compound; case; theory; remark; vibrational frequency in the harmonic approximation [cm-1]
amorphous SiO2 surface with 4.1 OH groups per nm²; "loss peak (mostly the O-H stretch of hydrogen-bonded OH bonded to Ru and Si) in the infrared difference spectrum (after less before, reacting groups only, field normal to the surface, 20 cm-1 line width) of the step O-H* + O-Ru(EtCp)* → (O)2Ru* + EtCpH (earlier: Ru(EtCp)(dmpd) binds at O-H and loses dmpd as Hdmpd; dmpd = 2,4-dimethylpentadienyl), 1.5 nm² cell"; r2SCAN+rVV10; "such values missed their lab check in r2SCAN+rVV10; one small patch, and a learned potential made the glass; the product may have lower forms"; 3409